Calculated properties

Within harmonic transition-state theory on optB88-vdW//rev-vdW-DF2, HCOOH* dissociation to COOH* + H* on O/Mo(110) with 6.2 O atoms/nm² (slab cell with a surface area of 1.12 nm²) (remark: the same calculation in rev-vdW-DF2 missed its lab check on clean surfaces' barriers; the barrier may be too high, as the path starts above the reactants' lowest state; the layer rearranges into a higher form than its reference, and a lower one may exist) is found to have a base-10 logarithm of the forward reaction rate constant in s⁻¹ at 200 °C of 9.0, a base-10 logarithm of the forward reaction rate constant in s⁻¹ at 300 °C of 9.8 and a base-10 logarithm of the forward reaction rate constant in s⁻¹ at 400 °C of 10.3.
Within harmonic transition-state theory on optB88-vdW//rev-vdW-DF2, the reaction Ir(cyclo[CCH2CH2CHCHCH2CH2CH])(EtCp)* → Ir(EtCp)* + cyclo[CCH2CH2CHCHCH2CH2CH]* on Si-terminated IrSi(011) (axes b < a < c) (remark: the same calculation in rev-vdW-DF2 missed its lab check on barriers; the barrier may be far too high, as the path may not begin at the reactant's lowest pose) is found to have a base-10 logarithm of the forward reaction rate constant in s⁻¹ at 200 °C of -0.2, a base-10 logarithm of the forward reaction rate constant in s⁻¹ at 300 °C of 2.2, a base-10 logarithm of the forward reaction rate constant in s⁻¹ at 400 °C of 3.9 and a common logarithm of the rate constant of the back reaction in s⁻¹ per site, at 300 °C and unit coverages of -4.0.